{"compound": "tetragonal LiCuO", "space_group": "I4/mmm", "method": "r2SCAN", "ρ_calc [g cm⁻³]": 4.27, "cohesive energy [eV atom⁻¹]": 4.07}
{"compound": "CsLuO2", "space_group": "R-3m", "system": "carriers: electrons", "method": "a thermal average over PBEsol's bands (fitted to HSE06's)", "n-type conductivity effective mass from HSE06 bands [mₑ]": 0.480}
{"compound": "B3 LiCl", "method": "r2SCAN", "net magnetic moment μ [μ_B/atom]": 0.0}
{"compound": "cubic AgTe2", "space_group": "Pa-3", "method": "anisotropic Eliashberg theory in PBEsol", "Tc (aniso. Eliashberg) [K]": 4.2}
{"compound": "cubic FeHfTe", "space_group": "F-43m", "method": "r2SCAN+rVV10", "net magnetic moment μ [μ_B/atom]": 0.0}
{"compound": "rhombohedral KSmTe2", "space_group": "R-3m", "method": "a fit to the RPA's screening (on r2SCAN's bands)", "range-separation parameter of the model dielectric function [Å⁻¹]": 1.14}
{"compound": "La2O2(CN2)", "space_group": "P-3m1", "method": "r2SCAN", "E_f [eV atom⁻¹]": -2.3}
{"compound": "Ba4Ag3", "space_group": "I-43d", "method": "PBEsol, quasi-harmonic to first order", "average linear thermal expansion coefficient at 300 K (PBEsol) [ppm/°C]": 23.8, "average Grüneisen parameter at 300 K (PBEsol)": 1.26, "thermal pressure coefficient αK_T at 300 K (PBEsol) [MPa/K]": 1.43}